Simulation summary

formula & symmetry & theory & calculated minimum direct band gap [eV] \\
\hline
TlNaS2O6 & No. 160 & HSE06 & 5.79 \\